{"formula": "hexagonal selenium disulfide", "sg": "P63/mmc, no. 194", "xc": "rev-vdW-DF2", "computed band gap Eg [eV]": 0.00}